Crystal & Symmetry & System & Theory & Remark & Result \\
\hline
alpha-BeCl2 & Ibam & conduction electrons & r2SCAN + spin-orbit coupling & - & maximum power factor per unit relaxation time (PF/τ) for Seebeck magnitudes ≥ 100 μV/K at 300 K 3.3 ×10¹⁰ W/(m K² s); maximum power factor per unit relaxation time (PF/τ) for Seebeck magnitudes ≥ 100 μV/K at 600 K 18 ×10¹⁰ W/(m K² s) \\
Cu2ZnTiS4 & I-42m & electrons & r2SCAN + spin-orbit coupling & The undoped crystal's own electrons and holes change the coefficient by 10 μV/K or more up to 10¹⁸ per cm³ at 600 K and up to 10¹⁹ at 900 K, and the second set's often at heavier doping and lower temperature too. Those values hang on the gap, and on giving electrons and holes the same relaxation time. r2SCAN usually makes a gap too narrow. HSE06 gives these bands a gap of 1.64 eV & peak τ-scaled power factor σS²/τ at 300 K 6.1 ×10¹⁰ W/(m K² s); peak τ-scaled power factor σS²/τ at 600 K 18 ×10¹⁰ W/(m K² s); peak τ-scaled power factor σS²/τ at 900 K 30 ×10¹⁰ W/(m K² s) \\
Ag5PS4Cl2 & Amm2 & electrons & r2SCAN + spin-orbit coupling & - & peak τ-scaled power factor σS²/τ at 300 K 2.1 ×10¹⁰ W/(m K² s); peak τ-scaled power factor σS²/τ at 600 K 5.7 ×10¹⁰ W/(m K² s); peak τ-scaled power factor σS²/τ at 900 K 9.9 ×10¹⁰ W/(m K² s) \\
Sr3LaP3 & P213 & conduction electrons & r2SCAN + spin-orbit coupling & - & peak τ-scaled power factor σS²/τ at 300 K 11 ×10¹⁰ W/(m K² s); peak τ-scaled power factor σS²/τ at 600 K 25 ×10¹⁰ W/(m K² s); peak τ-scaled power factor σS²/τ at 900 K 30 ×10¹⁰ W/(m K² s) \\